When TaZr3C4 (No. 221) is calculated with DFT (r2SCAN), the zirconium 4d density of states at the Fermi energy per eV per zirconium atom is 0.19, the tantalum 5d density of states at the Fermi energy per eV per tantalum atom is 0.31 and the carbon 2p density of states at the Fermi energy per eV per carbon atom is 0.16.
When Nd2NCl2F (Ibam) is calculated with DFT (r2SCAN), the electron effective mass m* is 0.63 mₑ.
When Os2KO8 (No. 2) is calculated with r2SCAN+rVV10, the E_form is -1.22 eV per atom.
When Sr2RuO4 (I41/acd) is calculated with DFT (r2SCAN), the calculated energy gap is 0.00 eV.
We ran DFT (r2SCAN) on Np3MgNa4N8 (No. 166) and found that its magnetization is 0.053 T.
When ZnPtSr (No. 129) is calculated with DFT (r2SCAN), the real part of the dielectric constant at a wavelength of 633 nm is -4.2 and the ε″(633 nm) is 23.
We ran DFT (r2SCAN) on Cu7RaK3S6 (No. 12) and found that its volume per atom is 21.7 Å³ per atom.
We ran DFT (r2SCAN) on PdFe2Zr5 (No. 140) and found that its net spin moment is 0.00 μB per atom.
We ran DFT (r2SCAN) on Rh2ScSi (No. 63) and found that its D(EF) is 0.43 per eV per atom.
When C8H12CuN6O8 (No. 14) is calculated with r2SCAN+rVV10, the E_form is -0.30 eV per atom.
We ran r2SCAN+rVV10 on C13H14MnNO3 (No. 5) and found that its shear modulus of elasticity is 6.0 GPa, its Young's modulus E is 15.7 GPa, its Poisson's ratio (μ) is 0.30, its crystallographic density Dx is 1.65 g/cm³, its bulk modulus under hydrostatic loading is 13.1 GPa and its A^U is 0.28.
When GaInAg6 (No. 123) is calculated with DFT (r2SCAN), the ratio of absorption cross-section to particle volume for a small sphere suspended in water at wavelengths of 400 to 700 nm is 25 μm²/μm³ and the ratio of absorption cross-section to particle volume for a small sphere suspended in water at wavelengths of 700 to 1350 nm is 1.5 μm²/μm³.